Computed values

Nb1 Se4 Zr1 (C2/m, no. 12) | r2SCAN+rVV10 | Drude plasma frequency: 3.24 eV | root-mean-square Fermi velocity: 4.88 ×10⁵ m/s | resistivity–mean free path product (ρλ): 23.5 ×10⁻¹⁶ Ω m² | lowest free-carrier plasma energy: 1.21 eV | ħω_p (max): 4.11 eV | electrical resistivity times electron mean free path (ρ·λ) for transport along the best axis: 15.2 ×10⁻¹⁶ Ω m²
Pt1 Rh1 Ru2 (P4mm, no. 99) | r2SCAN | Ru 4d PDOS at E$_{F}$ (states/eV/Ru atom): 1.07 | Rh 4d PDOS at E$_{F}$ (states/eV/Rh atom): 1.17 | Pt 5d PDOS at E$_{F}$ (states/eV/Pt atom): 0.65